[Boltzmann equation in r²SCAN] ordered Mg2Ge0.5Si0.5 in R-3m, rhombohedral: fraction of the phonon thermal conductivity carried by interband tunneling at 300 K (r2SCAN BTE) = 3.26 %, κ_L,max/κ_L,min at 300 K (r2SCAN, BTE) = 1.11, minimum over directions of the lattice thermal conductivity κ_l at 300 K from r2SCAN Boltzmann transport = 6.41 W m-1 K-1, ⟨Γ/ω⟩ (phonon BTE, r2SCAN, 300 K) = 1.29 %, directionally averaged lattice thermal conductivity κ_L at 300 K from the r2SCAN phonon BTE = 6.89 W m-1 K-1, direction-averaged κ_L (r2SCAN, 300 K, 20 nm grains) = 3.28 W m-1 K-1
[DFT-r2SCAN] Magnéli phase V4O7: formation energy per atom = -2.67 eV per atom [lab value: formation enthalpy -631 kcal/mol (298 K)]